Computed values

* C8H10N2O3 (Cc), at 4 GPa: r2SCAN+D4 theoretical smallest valence-to-conduction band gap at the same k-point 2.554 eV
* rhombohedral In$_{4}$SnSe$_{8}$ (R3m), +1.5% uniaxial deformation along [1-100]: DFT (r2SCAN) (remark: doubtful: the gap is so narrow that the bands may be crossed or inverted) theoretical smallest valence-to-conduction band gap at the same k-point 0.125 eV
* trigonal Ba$_{3}$SrTa$_{2}$O$_{9}$ (P-3m1): WC theoretical smallest valence-to-conduction band gap at the same k-point 3.579 eV
* ZnCdSe4 (P21/c), +2.25% shear strain between [001] and [010]: hybrid DFT (HSE06) theoretical smallest valence-to-conduction band gap at the same k-point 1.838 eV, elastic strain energy 1.114 meV per atom, shear stress 0.697 GPa
* tetragonal BaCrO$_{4}$ (I4$_{1}$/a), at p = 10 GPa: B1WC theoretical smallest valence-to-conduction band gap at the same k-point 4.080 eV [experimental value: BaCrO4 (Pnma) at ambient pressure: band gap = 2.63 eV]
* orthorhombic BaCaTi$_{2}$O$_{6}$ (Amm2), +3% biaxial strain in (010), no Poisson relaxation: DFT (r2SCAN) theoretical smallest valence-to-conduction band gap at the same k-point 2.922 eV
* hexagonal BaCaNH (P6$_{3}$mc): DD-RSH-CAM theoretical smallest valence-to-conduction band gap at the same k-point 3.075 eV
* HfZrMo4O16 (C2), -1% biaxial strain in the (001) plane: hybrid DFT (HSE06) theoretical smallest valence-to-conduction band gap at the same k-point 4.415 eV, median optical transition energy E$_{med}$ 8.341 eV